Calculations on a (0 0 1)-oriented Sn3Sb2As surface (I4/mmm) (17.9 Å film) with DFT-PBEsol (remark: doubtful) yield a N(E) within ~0.2 eV of E_F of 0.513 states/eV per atom. With DFT-PBEsol, we obtain for Zn2SnS4 (P-42m) a V/N of 22 Å^3/atom. Calculations on a neutral Co antisite on the Pu site in PuCo2Si2 (Fmmm) (30-atom cell, from the pure elements) with PET-OMat-S (machine-learned potential) yield a ΔE_f of 3.5 eV. With DFT-PBEsol, we obtain for a neutral O vacancy in Ca7In3O2 (Cmmm) (24-atom cell, from the pure elements) (remark: doubtful: it relaxed to a cell whose proportions differ from the given one's by over 8%) a ΔE_f of 6.6 eV. Calculations on a (0 1 0)-oriented Cs2Li3Br5 surface (C2/m) (6.5 Å film) with PBEsol+D3(BJ) yield an electron affinity (EA) of 1.7 eV. With DFT (LDA), we obtain for a (110) surface slab of WIr2Ga (about 10 Å thick, with Sn for the outermost Ga) a vacuum work function of 4.7 eV. Calculations on Cd3Hg4STe6 (Cm) with DFT-HSE06 yield a unit-cell parameter a of 15.18 Å, a b of 4.583 Å, a lattice constant c of 13.68 Å, a ρ_calc of 6.795 g/cc, a mean distance to the closest neighbouring atom of 2.762 Å and an angle between the a and c axes of the conventional cell of 95.65 °. Calculations on Ca substituting for Sr in BaSrPtZn (R3m) (1 in 7) with DFT-r2SCAN yield a N(E) within ~0.4 eV of E_F of 0.697 states/eV per atom. With DFT-HSE06, we obtain for Mg4Ag4Zn7Ga (C2) (far pair) a N(E) within ~0.4 eV of E_F of 0.251 states/eV per atom. Calculations on a (1 0 0)-oriented ZrTa2C surface (Cmmm) (4.8 Å film) with r2SCAN+rVV10 yield a N(E) within ~0.2 eV of E_F of 0.874 states/eV per atom. Calculations on a neutral O vacancy (next to 2 Si) in HfSnSi2O8 (Cmmm) (24-atom cell) with DFT-HSE06 yield a calculated max. energy gap near E_F of 1.852 eV and a calculated highest occupied to lowest unoccupied eigenvalue gap of 1.229 eV. Calculations on P substituting for Sb in SrCu2SnSb2 (P-3m1) (1 in 8) with DFT-PBEsol yield a N(E) within ~0.4 eV of E_F of 0.224 states/eV per atom. Calculations on Si substituting for S in 1T-TiS2 (P-3m1) (1 in 18) with SevenNet-l3i5 (machine-learned potential) (remark: doubtful: it includes the strain energy of another functional's geometry) yield a substitution energy of 2.6 eV. Calculations on Sr2MgZn (P4/mmm) with r2SCAN+D3(BJ) yield a N(E) within ~0.4 eV of E_F of 0.756 states/eV per atom. With DFT (LDA), we obtain for a neutral Sc-on-P antisite in Sc2Rh5P2 (P4/mmm) (36-atom cell) a N(E) within ~0.4 eV of E_F of 0.539 states/eV per atom. Calculations on Co3Rh2PtNi2 (Cm) with DFT-PBEsol yield a V/N of 12 Å^3/atom. Calculations on N substituting for C (site 2 of 2) in Ti5Al2C3 (R-3m) (16.7% N) with v2-sregTM yield a N(E) within ~0.4 eV of E_F of 0.361 states/eV per atom. With DFT-HSE06, we obtain for a Si dopant on an Al site (site 1 of 2) in Ga3Al2BAs6 (P3m1) (1 in 6) (remark: doubtful: it includes the strain energy of another functional's geometry) a substitution energy of 2.1 eV. With DFT-PBEsol, we obtain for a (0 0 1)-oriented Au2Al surface (I41/amd) (11.4 Å film) a vacuum work function of 4.7 eV. With DFT-r2SCAN, we obtain for a (1 1 0)-oriented Nb8V2Mo surface (C2/m) (8.7 Å film) a specific surface energy of 2.6 J/m2. Calculations on the (10-10) surface of Hf2Ni4ZnIn (P-3m1) (10.8 Å film) with DFT-HSE06 yield a vacuum work function of 3.8 eV. Calculations on CaMg2Cu4 (I4/mmm) with DFT (LDA) (remark: doubtful: it includes the strain energy of another functional's geometry) yield a formation energy of 0.0 eV/atom. With DFT-PBEsol, we obtain for Fr3FeF6 (Fm-3m) a V/N of 22 Å^3/atom. With DFT-HSE06, we obtain for a (0001) surface slab of Au3Cu (about 12 Å thick ({0001} on the underlying hexagonal axes)) (remark: doubtful) a N(E) within ~0.2 eV of E_F of 0.247 states/eV per atom. With DFT-HSE06, we obtain for Ga substituting for Al in Sr2AlO3H (I4mm) (1 in 9) (remark: doubtful: it includes the strain energy of another functional's geometry) a substitution energy of 2.9 eV. Calculations on InCrS3 (Cmc21) with rVV10 yield a calculated bandgap energy of 0.9 eV. With DFT-HSE06, we obtain for an In dopant on a Hg site (site 2 of 4) in MgCd2Hg4Te7 (P1) (1 in 8) (remark: doubtful) a substitution energy of 0.4 eV. With DFT-r2SCAN, we obtain for ScSeS (C2/m) a calculated max. energy gap near E_F of 0.363 eV and a calculated highest occupied to lowest unoccupied eigenvalue gap of 0.363 eV. Calculations on a (100) surface slab of Mo2CoB2 (about 11 Å thick, with Rh for the outermost Co) with DFT (LDA) yield a vacuum work function of 4.8 eV. Calculations on L12 CrPd3 (Pm-3m) with DFT-r2SCAN yield a N(E) within ~0.4 eV of E_F of 1.100 states/eV per atom and a largest single-site spin moment (m_max) of 3.576 μB. Calculations on a neutral N vacancy (site 2 of 3) in ZrTi7N8 (Cmmm) (32-atom cell, from the pure elements) with AM05 (remark: doubtful: it includes the strain energy of another functional's geometry) yield a ΔE_f of 3.3 eV. With HISS, we obtain for Pu2Ni2Sn (P4/mbm) (remark: not the ground state) a N(E) within ~0.2 eV of E_F of 0.480 states/eV per atom, a spin polarisation near the Fermi level of 36.95 % and a largest single-site spin moment (m_max) of 4.744 μB.